Simulation summary

gas-phase dissociative ionization e⁻ + W(OMe)4 → W(OMe)3 + OCH3⁺ (rearranged) + 2 e⁻
functional: PBE0-D3(BJ)//ωB97X-D3(BJ)
remark: not checked against measurements
reaction threshold energy from thermochemistry at 0 K: 11.35 eV

interstitial C at the coincidence interface of Pnma NiSi(010) with Ta-terminated WC-type TaN(0001), one solute atom per 1.42 nm², matched at 5:19 surface cells, rotated by 7.4°, TaN strained by 3.5% and -3%
functional: RPBE
remark: not checked against measurements; an idealized interface, with no sites tried inside the TaN
segregation energy for the energetically preferred site, interstitial solute in bulk NiSi as reference (negative = stable segregation): -2.28 eV

cubic diamond (C), Al at an interstitial site (Alᵢ), q = +2, 1 unpaired spin, defect density 1e20 cm⁻³, without phonon-carrier scattering
functional: PBEsol (partly with r²SCAN force constants) + T-matrix and Boltzmann transport
remark: the same calculation in r2SCAN missed its lab check on dopants that give free carriers; leaves out scattering by the defect's spin or reorientation; from a small supercell, whose images affect the defect strongly
loss of lattice thermal conductivity (LTC) at 300 K: 76 %
excess thermal resistivity at 300 K: 1.4 m K/kW

clean (0001) surface of ruthenium, reaction Ta(NtBu)(NMe2)3 → C10H26N4Ta* + H* (by C-H scission; Ta(NtBu)(NMe2)3 = (tert-butylimido)tris(dimethylamido)tantalum) at a full inhibitor layer of aniline (bound by aniline → C6H6N* + ½ H2; 1.9 per nm²), lateral cell area 1.57 nm², under 10 Pa of gas
functional: transition-state theory on optB88-vdW//r²SCAN+rVV10
remark: not checked against measurements; assumes that the H is carried off; with estimated vibrations
log10 of the net rate per site in s⁻¹ at 150 °C, for this reaction in the absence of competing ones: -0.5
log10 of the net rate per site in s⁻¹ at 250 °C, for this reaction in the absence of competing ones: -1.8
log10 of the net rate per site in s⁻¹ at 350 °C, for this reaction in the absence of competing ones: -2.6

InGaZnO₄ quenched into the amorphous state at 270 K ps⁻¹, O atom (bonded to 2 In and 1 Ga; 3.28 Å from the defect) at an O vacancy (charge +2; the missing O was bonded to 2 In, 1 Ga and 1 Zn; nearest metals In at 2.3 Å, Zn at 2.5 Å, In at 3.0 Å, Ga at 3.3 Å and Ga at 3.4 Å)
functional: r²SCAN
remark: not checked against measurements; a learned potential made the glass; includes a lasting rearrangement of the glass; without the cell's charged background, about 0.2 eV higher per unit of positive charge; with the core hole its sign may differ
O 1s binding energy shift without final-state effects, relative to the O average in the defect-free film: 0.22 eV
initial-state contribution to the O 1s binding energy shift, referenced to the same atom with no defect present: 0.41 eV

PtSi (Pnma), (201) surface, outer planes as cut: Pt/Si/Si/Pt at depths of 0.0/0.3/0.6/0.9 Å, axes: 5.7 × 3.6 × 6.0 Å
functional: r²SCAN+rVV10//rev-vdW-DF2
remark: not checked against measurements
surface energy per unit area: 1.92 J/m²

gaseous TiF4(OMe2)⁻, doublet, anion of: (dimethyl ether)tetrafluorotitanium
functional: ωB97X-D3(BJ)
zero-point vibrational energy: 2.440 eV

amorphous Ga-Zn-O with Ga:Zn = 1:5, Zn atom (bonded to 4 O; to 3 O without the defect; 2.67 Å from the defect) at an O vacancy (charge +2; the missing O was bonded to 1 Ga and 2 Zn; nearest metals Zn at 2.3 Å, Zn at 2.6 Å, Zn at 2.7 Å, Zn at 2.7 Å and Ga at 3.1 Å)
functional: r²SCAN
remark: such values missed their lab check; a learned potential made the glass; includes a lasting rearrangement of the glass
⁶⁷Zn quadrupolar coupling constant C_Q: 25.3 MHz
quadrupolar asymmetry: 0.73

two-atom system of uncharged Al and Zn in free space, lowest state identified, atoms colliding head-on, vs. initial relative kinetic energy
functional: scalar-relativistic Hartree-Fock
remark: not checked against measurements
minimum interatomic separation R_min in a collision at 1 eV: 2.185 Å
minimum interatomic separation R_min in a collision at 3 eV: 1.873 Å
minimum interatomic separation R_min in a collision at 10 eV: 1.491 Å
minimum interatomic separation R_min in a collision at 30 eV: 1.171 Å
minimum interatomic separation R_min in a collision at 100 eV: 0.892 Å
minimum interatomic separation R_min in a collision at 300 eV: 0.681 Å

4H-SiC, Pd atom occupying a Si lattice site (Pd_Si), Si_h site, net magnetic moment 3 μB when the charge is -1 and 2 μB when it is -2
functional: DD-r²SCAN
remark: such values missed their lab check
Franck–Condon energy EFC in final charge state -1, from the ground-state geometry of initial charge state -2: 0.26 eV
mean number of phonons emitted (Huang–Rhys factor) on relaxing in charge state -1 from the charge -2 geometry: 3.7
effective vibrational quantum ħΩ at charge -1 along the generalized coordinate Q between charge states -1 and -2: 59 meV
Franck–Condon energy EFC in final charge state -2, from the ground-state geometry of initial charge state -1: 0.27 eV
mean number of phonons emitted (Huang–Rhys factor) on relaxing in charge state -2 from the charge -1 geometry: 3.7
effective vibrational quantum ħΩ at charge -2 along the generalized coordinate Q between charge states -1 and -2: 60 meV

interstitial H in amorphous In-Ga-Zn oxide (In:Ga:Zn = 5:1:6), 162-atom sample no. 2, Fermi level at the conduction band minimum, against ½H2
functional: r²SCAN
remark: a learned potential made the glass; not checked against measurements
min. E_f over sites (charge state +1): -1.37 eV
minimum E_form over sites (q = -1, non-hydride structures omitted at q = -1): 0.62 eV

Rh (Fm-3m), Ga on Rh's site next to a vacancy of Rh, in the lowest form on its migration path
functional: RPBE
remark: the same calculation in PBEsol missed its lab check
P_min, lowest principal value of the elastic dipole tensor Pij (P > 0 for expansion): -6.5 eV
intermediate principal elastic dipole component (sign convention: positive = expansive): -6.3 eV
largest principal value of the elastic dipole tensor (positive for lattice expansion): -6.1 eV